DFT results

Formula  System  Method  Remark  Result
heterobilayer of PtSSe over HfS2, stacked AbC AcB, with atomic planes S, Pt, Se from the bottom up in the upper layer  site letters run upward, cations lowercase and anions uppercase, layers constrained to equal in-plane lattice constants  r2SCAN+rVV10  not checked against measurements  vdW gap d_vdW (atomic plane to atomic plane) 3.008 Å; potential step ΔV (upper minus lower vacuum) 662.7 mV; ω_shear (rigid layers) 15.5 1/cm; rigid-layer breathing mode frequency 30.1 1/cm; interlayer charge transfer (electrons moved from the lower to the upper layer) 1.98 ×10¹² cm⁻²
two-layer stack of CdI2-type ZnBr2 atop SnS2 in antiparallel AbC AcB order  site letters run upward, cations lowercase and anions uppercase, layers constrained to equal in-plane lattice constants  LDA  not checked against measurements  vdW gap d_vdW (atomic plane to atomic plane) 3.000 Å; potential step ΔV (upper minus lower vacuum) 171.3 mV; ω_shear (rigid layers) 17.2 1/cm; rigid-layer breathing mode frequency 30.9 1/cm
2L ZnI2 (CdI2-type) in antiparallel AbC AcB stacking  registry given bottom first, anions in caps  r2SCAN+rVV10  -  vdW gap d_vdW (atomic plane to atomic plane) 3.583 Å; rigid-layer breathing mode frequency 23.3 1/cm
bilayer of GaSe-type GaInS2 (S-In-Ga-S from the bottom) on SnS2 in AbC AbbA stacking  site letters run upward, cations lowercase and anions uppercase, layers constrained to equal in-plane lattice constants  rev-vdW-DF2  not checked against measurements  vdW gap d_vdW (atomic plane to atomic plane) 2.954 Å; potential step ΔV (upper minus lower vacuum) 397.8 mV; ω_shear (rigid layers) 17.7 1/cm; rigid-layer breathing mode frequency 29.4 1/cm